orthorhombic MnV3 [Cmmm] by PBE → unit-cell parameter a 2.926 Å, unit cell dimension b 4.242 Å, c 8.142 Å, volumetric mass density 6.828 g/cm3, mean nearest-neighbour (NN) spacing 2.461 Å, shortest Mn–neighbor distance in the first coordination shell 2.423 Å
trigonal HfS4Sn [P-3m1], -1.2% biaxial strain in the (0001) plane by PET-OMat-S+D3(BJ) (machine-learned potential) → strain energy per atom 3.445 meV per atom, avg. in-plane stress (+ = tension) -2.101 GPa
trigonal In2Pb2Se5 [P-3m1] by HSE06 → calculated smallest direct gap 0.919 eV
hexagonal AgAl3 [P-6m2] by r²SCAN → lowest zone-center optical phonon frequency (negative if imaginary) 83.44 cm-1
IrAl2 [P4/mmm] by PBEsol → volume 16.9 Å3/atom
tetragonal AsB4N2P [P-42m] by PET-OMAD-S (machine-learned potential) → E_f -0.18 eV atom⁻¹
monoclinic B4CoFe2Mn [Pm] by PET-OMat-S (machine-learned potential) → Voigt–Reuss–Hill shear modulus 149.8 GPa, E_Hill 375.0 GPa
Pd3Cu [Cmmm], +0.8% biaxial strain in the (001) plane by PET-OMAD-S (machine-learned potential) → volume 14.0 Å3/atom